DFT results

According to r2SCAN+U, Cs₃Fe₂W₉O₃₀ (No. 1) (remark: the magnetic order is undecided) has a maximum local moment m_max of 3.43 Bohr magnetons, a magnetisation μ0M of 0.02 T and an E(lowest non-FM order) − E(FM) of -1 meV per magnetic atom.